Within PBEsol ΔSCF on r2SCAN+rVV10 geometries, an O atom (in a molecule with no bond to the surface; bonded to C and Si) of intact adsorbed SiMe3(OEt) on Ru(0001), with a quarter layer of O in hcp hollows (2×2) (coverage 0.99 per nm²) (remark: its lab check passed, but had no case like this) is found to have an O 1s binding energy (referenced to the Fermi level, calibrated to one measured line) of 531.76 eV. A surface O atom (bonded to 2 Hf, and to B of the adsorbate; level with the adsorbate-free surface's top heavy atom) beside intact adsorbed BF3 on bare monoclinic HfO2(-111) (coverage 0.76 per nm²) was studied in HSE06 ΔSCF on r2SCAN+rVV10 geometries (remark: its lab check passed, but had no case like this), where its O 1s core-level binding energy (CLBE, from the surface's pre-adsorption vacuum level, aligned to one measured peak) equals 536.19 eV and its O 1s BE shift from the substrate signal equals 0.71 eV. A surface O atom (bonded to H and 2 Zn; accepting an H bond from O; 0.1 Å above the adsorbate-free surface's top heavy atom) beside intact adsorbed SiH2I2 on hydroxylated wurtzite ZnO(0001), with 5.6 bridging OH per nm² (coverage 0.92 per nm²) was studied in r2SCAN ΔSCF on r2SCAN+rVV10 geometries (remark: its lab check passed, but had no case like this; the slab has an unscreened polarization field; the slab's own field lowers the top's lines by roughly 0.2 eV against the substrate's; at best metastable, as a reacted form is lower; a bond of the surface opens), where its O 1s core-level binding energy (CLBE, from the surface's pre-adsorption vacuum level, aligned to one measured peak) equals 534.75 eV, its O 1s BE shift from the substrate signal equals 1.47 eV and its initial-state contribution to the substrate-referenced oxygen 1s binding-energy shift equals 0.42 eV. Within PBEsol ΔSCF on r2SCAN+rVV10 geometries, an O atom (in C4CrO4; bonded to C, and to Rh of the surface; one of 2 alike) of reacted Cr(CO)6 (split into C4CrO4 (on Rh) and 2 × CO (on Rh)) on clean (111) surface of rhodium (coverage = 1.01/nm2) (remark: its lab check passed, but had no case like this; other products may be lower) is found to have an O 1s binding energy (referenced to the Fermi level, calibrated to one measured line) of 531.12 eV. A surface O atom (bonded to 2 Mg, and to Ti of the adsorbate; 0.7 Å above the adsorbate-free surface's top heavy atom) beside the adsorbed product of the step TiCl4 → TiCl3* + Cl* on clean (100) surface of MgO (coverage = 0.71/nm2) was studied in PBEsol ΔSCF on r2SCAN+rVV10 geometries (remark: its lab check passed, but had no case like this; the product may have lower forms), where its O 1s core-level binding energy (CLBE, from the surface's pre-adsorption vacuum level, aligned to one measured peak) equals 534.38 eV and its O 1s BE shift from the substrate signal equals 0.34 eV. Within r2SCAN ΔSCF on r2SCAN+rVV10 geometries, a surface O atom (bonded to 3 In, and to Mg of the adsorbate; 0.4 Å below the adsorbate-free surface's top heavy atom) beside the adsorbed product of the step O-H* + MgCp2 → O-Mg(C5H5)* + CpH on hydroxylated bixbyite In2O3(111), with 3.4 bridging OH per nm² (coverage 0.56 per nm²) (remark: its lab check passed, but had no case like this; the product may have lower forms) is found to have an O 1s core-level binding energy (CLBE, from the surface's pre-adsorption vacuum level, aligned to one measured peak) of 533.93 eV, an O 1s BE shift from the substrate signal of 0.06 eV, an initial-state contribution to the substrate-referenced oxygen 1s binding-energy shift of -0.18 eV and a core-hole screening contribution to the O 1s BE shift relative to the substrate signal of 0.24 eV. An O atom (in C2H6GaO; bonded to H and Ga; accepting an H bond from O, donating an H bond to O) of the adsorbed product of the step O-GaEt2* + H2O → O-GaEt(OH)* + C2H6 (earlier: GaEt3 binds at O-H and loses Et as C2H6) on SnO2(110) (rutile), hydroxylated, with 4.7 terminal OH/nm² and 4.7 bridging OH/nm² (coverage = 0.78/nm2) was studied in PBEsol ΔSCF on r2SCAN+rVV10 geometries (remark: its lab check passed, but had no case like this; the product may have lower forms), where its O 1s core-level binding energy (CLBE, from the surface's pre-adsorption vacuum level, aligned to one measured peak) equals 536.49 eV and its O 1s BE shift from the substrate signal equals 0.55 eV. Within HSE06 ΔSCF on r2SCAN+rVV10 geometries, a surface O atom (bonded to H and 2 Al, and to W of the adsorbate; donating 2 H bonds to O; level with the adsorbate-free surface's top heavy atom; one of 2 alike) beside the adsorbed product of the step O-H* + W(NtBu)2(NMe2)2 → O-W(NtBu)2(NMe2)* + HNMe2 on hydroxylated (0001) surface of α-Al2O3 with a bridging OH density of 15.3 nm⁻² (coverage = 0.73/nm2) (remark: its lab check passed, but had no case like this; the product may have lower forms) is found to have an O 1s core-level binding energy (CLBE, from the surface's pre-adsorption vacuum level, aligned to one measured peak) of 535.47 eV and an O 1s BE shift from the substrate signal of 1.32 eV. An O atom (bonded to N, and to Al of the surface) of intact adsorbed N2O on bare AlN(10-10) (coverage 1.08 per nm²) was studied in HSE06 ΔSCF on r2SCAN+rVV10 geometries (remark: its lab check passed, but had no case like this), where its O 1s core-level binding energy (CLBE, from the surface's pre-adsorption vacuum level, aligned to one measured peak) equals 536.44 eV. An O atom (in C12H14O3Y; bonded to 2 O) of the adsorbed product of the step O-Y(MeCp)2* + O3 → O-Y(MeCp)(MeCpO3)* (earlier: Y(MeCp)3 binds at O-H and loses MeCp as MeCpH) on OH-terminated α-cristobalite SiO2(101) bearing 4.9 single Si–OH groups per square nanometer (coverage = 0.61/nm2) was studied in HSE06 ΔSCF on r2SCAN+rVV10 geometries (remark: its lab check passed, but had no case like this; the product may have lower forms; less sure, as electrons probably drifted into a level that the hole pulls down), where its O 1s core-level binding energy (CLBE, from the surface's pre-adsorption vacuum level, aligned to one measured peak) equals 540.06 eV and its O 1s BE shift from the substrate signal equals 2.11 eV. A surface O atom (bonded to 4 La; 1.1 Å below the adsorbate-free surface's top heavy atom) beside reacted SiHCl3 (split into Cl2HSi (on La and O) and Cl (on La)) on pristine hexagonal La2O3(0001) (coverage = 0.83/nm2) was studied in PBEsol ΔSCF on r2SCAN+rVV10 geometries (remark: its lab check passed, but had no case like this; other products may be lower; a little less sure, as it converged slowly), where its O 1s core-level binding energy (CLBE, from the surface's pre-adsorption vacuum level, aligned to one measured peak) equals 533.24 eV. Within r2SCAN ΔSCF, an O atom (bonded to 1 Ta at 1.99 Å and 2 Hf at 2.11 to 2.34 Å; 2.6 Å from the defect's centre; 1.9 Å into the amorphous HfO2 from the electrode's outer plane) at O on N's site (0.9 Å outside the electrode's outer plane) in a stack of TaN(001)/a-HfO2/TaN(001) stack with 4.8 extra O atoms per nm² (remark: atoms' shifts narrowly missed their lab check; one small model of the interface; the stack has a lower, rebuilt form; the oxide's binding energies are probably too high) is found to have an O 1s BE (vs. EF, calibrated to one measured line) of 530.14 eV. Within r2SCAN ΔSCF on r2SCAN+rVV10 geometries, an O atom (bonded to Ru, and to In of the surface; one of 2 alike) of intact adsorbed RuO4 on clean (110) surface of InP (coverage = 0.68/nm2) (remark: its lab check passed, but had no case like this; partly dissociated, with a bond stretched by over 18%; at best metastable, as a reacted form is lower; less sure, as electrons probably drifted into a level that the hole pulls down) is found to have an O 1s core-level binding energy (CLBE, from the surface's pre-adsorption vacuum level, aligned to one measured peak) of 534.90 eV. Within HSE06 ΔSCF on r2SCAN+rVV10 geometries, a surface O atom (bonded to H and Ta, and to Ti of the adsorbate; 1.1 Å below the adsorbate-free surface's top heavy atom) beside the adsorbed product of the step O-Ti(NMe2)3* + H2O → O-Ti(NMe2)2(OH)* + HNMe2 (earlier: Ti(NMe2)4 binds at O-H and loses NMe2 as HNMe2) on amorphous Ta2O5 with 4.7 OH per nm² (coverage 0.79 per nm²) (remark: its lab check passed, but had no case like this; one small patch, and a learned potential made the glass; the surface is metastable, as it has a lower form; the product may have lower forms) is found to have an O 1s core-level binding energy (CLBE, from the surface's pre-adsorption vacuum level, aligned to one measured peak) of 536.45 eV and an O 1s BE shift from the substrate signal of 1.13 eV. Within RPBE ΔSCF on r2SCAN+rVV10 geometries, an O atom (in C11H10Co2O5; bonded to C, and to 3 W of the surface) of the adsorbed product of the step CCTBA → CO* + C11H10Co2O5* (CCTBA dissociates at its Co-C bond) on clean (110) surface of tungsten (coverage = 0.88/nm2) (remark: its lab check passed, but had no case like this; the product may have lower forms) is found to have an O 1s binding energy (referenced to the Fermi level, calibrated to one measured line) of 532.13 eV. Within r2SCAN ΔSCF on r2SCAN+rVV10 geometries, a surface O atom (bonded to 2 H; accepting an H bond from O, donating an H bond to F; 0.2 Å below the adsorbate-free surface's top heavy atom) beside reacted HF (split into F (on Ga) and H2O (with OH from the slab, with no bond to the surface)) on hydroxylated (010) surface of β-Ga2O3 with OH densities of 5.8 nm⁻² (terminal) and 5.8 nm⁻² (bridging) (coverage = 0.73/nm2) (remark: its lab check passed, but had no case like this; other products may be lower) is found to have an O 1s core-level binding energy (CLBE, from the surface's pre-adsorption vacuum level, aligned to one measured peak) of 539.03 eV, an O 1s BE shift from the substrate signal of 3.29 eV, an initial-state contribution to the substrate-referenced oxygen 1s binding-energy shift of 1.37 eV and a core-hole screening contribution to the O 1s BE shift relative to the substrate signal of 1.92 eV. Within RPBE ΔSCF on r2SCAN+rVV10 geometries, an O atom (bonded to Ru, and to Al of the surface; one of 3 alike) of intact adsorbed RuO4 on clean (111) surface of aluminum (coverage = 0.91/nm2) (remark: its lab check passed, but had no case like this; at best metastable, as a reacted form is lower) is found to have an O 1s binding energy (referenced to the Fermi level, calibrated to one measured line) of 529.49 eV. Within HSE06 ΔSCF on r2SCAN+rVV10 geometries, an O atom (bonded to 2 Si of the surface) of reacted N2O (split into N2 (with no bond to the surface) and O (on Si)) on (2×1)-reconstructed Si(100) surface with one Si–NH2 and one Si–H per dimer, all Si–NH2 on the same side of the row (coverage = 0.85/nm2) (remark: other products may be lower) is found to have an O 1s core-level binding energy (CLBE, from the surface's pre-adsorption vacuum level, aligned to one measured peak) of 535.34 eV. An O atom (in C6H15O3Ti; bonded to C and Ti) of the adsorbed product of the step O-Ti(OiPr)3* + H2O → O-Ti(OH)(OiPr)2* + iPrOH (earlier: Ti(OiPr)4 binds at O-H and loses OiPr as iPrOH) on a-InGaZnO4 with OH coverage of 6.9 nm⁻² (coverage = 0.86/nm2) was studied in HSE06 ΔSCF on r2SCAN+rVV10 geometries (remark: its lab check passed, but had no case like this; one small patch, and a learned potential made the glass; the surface is metastable, as it has a lower form; the product may have lower forms), where its O 1s core-level binding energy (CLBE, from the surface's pre-adsorption vacuum level, aligned to one measured peak) equals 535.92 eV and its O 1s BE shift from the substrate signal equals 1.39 eV. A surface O atom (bonded to 2 Zr, and to Hf of the adsorbate; 0.2 Å below the adsorbate-free surface's top heavy atom) beside the adsorbed product of the step O-H* + O-Hf(NEtMe)3* → (O)2Hf(NEtMe)2* + HNEtMe (earlier: Hf(NEtMe)4 binds at O-H and loses NEtMe as HNEtMe) on hydroxylated monoclinic ZrO2 (001) facet with 7.5 μ-OH groups per nm² (coverage = 0.93/nm2) was studied in PBEsol ΔSCF on r2SCAN+rVV10 geometries (remark: its lab check passed, but had no case like this; the product may have lower forms), where its O 1s core-level binding energy (CLBE, from the surface's pre-adsorption vacuum level, aligned to one measured peak) equals 535.74 eV and its O 1s BE shift from the substrate signal equals 0.61 eV. Within r2SCAN ΔSCF, an O atom (bonded to 3 Zr at 2.10 to 2.26 Å and 1 Y at 2.25 Å; bonded to the added Y; 4.5 Å into the monoclinic ZrO2(010) from the electrode's outer plane) at Y on Zr's site (2.9 Å into the monoclinic ZrO2(010) from the electrode's outer plane) in a stack of O-enriched TiN(001)/monoclinic ZrO2(010)/TiN(001) heterostructure (O excess of 5.5 nm⁻²) (remark: atoms' shifts narrowly missed their lab check; one small model of the interface; the oxide's binding energies are probably too high) is found to have an O 1s BE (vs. EF, calibrated to one measured line) of 530.72 eV. An O atom (bonded to H and C) of intact adsorbed hexafluoroacetylacetone (enol) on clean (110) surface of GaAs (coverage = 0.74/nm2) was studied in PBEsol ΔSCF on r2SCAN+rVV10 geometries (remark: its lab check passed, but had no case like this), where its O 1s core-level binding energy (CLBE, from the surface's pre-adsorption vacuum level, aligned to one measured peak) equals 537.29 eV. Within LAK ΔSCF on r2SCAN geometries, an O atom (bonded to 3 Hf at 2.02 to 2.22 Å; 2.6 Å from the defect's centre; 3.7 Å into the monoclinic HfO2(010) from the electrode's outer plane) at interstitial O (1.9 Å into the monoclinic HfO2(010) from the electrode's outer plane) in a stack of m-HfO2(010) between Pt(111) electrodes (remark: atoms' shifts narrowly missed their lab check; one small model of the interface; the oxide's binding energies are probably too high) is found to have an O 1s BE (vs. EF, calibrated to one measured line) of 529.62 eV. Within r2SCAN ΔSCF on r2SCAN+rVV10 geometries, an O atom (bonded to Si and Ge of the surface) of reacted O3 (split into 2 × O (on Si) and O (on Ge and Si)) on Si0.5Ge0.5(100)-(2×1), with one Cl on each dimer atom (coverage 0.82 per nm²) (remark: one random arrangement of the alloy; other products may be lower) is found to have an O 1s core-level binding energy (CLBE, from the surface's pre-adsorption vacuum level, aligned to one measured peak) of 536.61 eV. An O atom (bonded to C and Ti) of intact adsorbed Ti(OiPr)4 on bare NiSi(010), in the setting Pnma, whose b is the shortest axis (coverage 0.44 per nm²) was studied in RPBE ΔSCF on r2SCAN+rVV10 geometries (remark: its lab check passed, but had no case like this; the thin slab distorts; the surface is metastable, as it has a lower form; partly dissociated, with a bond stretched by over 18%), where its O 1s binding energy (referenced to the Fermi level, calibrated to one measured line) equals 531.71 eV. Within HSE06 ΔSCF on r2SCAN+rVV10 geometries, an O atom (bonded to C, and to Ti of the surface; one of 2 alike) of intact adsorbed Mo(CO)6 on bare (101) surface of anatase TiO2 (coverage = 0.86/nm2) (remark: its lab check passed, but had no case like this) is found to have an O 1s core-level binding energy (CLBE, from the surface's pre-adsorption vacuum level, aligned to one measured peak) of 539.50 eV and an O 1s BE shift from the substrate signal of 3.86 eV. An added O atom (bonded to 2 Al at 1.86 to 1.91 Å and 1 Ti at 1.97 Å; 1.9 Å into the amorphous Al2O3 from the electrode's outer plane) at interstitial O (1.9 Å into the amorphous Al2O3 from the electrode's outer plane) in a stack of Al2O3 (amorphous) contacted on both sides by TiN(001) was studied in LAK ΔSCF on r2SCAN geometries (remark: atoms' shifts narrowly missed their lab check; one small model of the interface; the stack has a lower, rebuilt form; includes a wider rearrangement of the stack; the oxide's binding energies are probably too high), where its O 1s BE (vs. EF, calibrated to one measured line) equals 530.62 eV. Within RPBE ΔSCF on r2SCAN+rVV10 geometries, an O atom (bonded to O, and to 2 Pt of the surface) of intact adsorbed O2 on clean (111) surface of platinum (coverage = 0.94/nm2) is found to have an O 1s binding energy (referenced to the Fermi level, calibrated to one measured line) of 531.43 eV.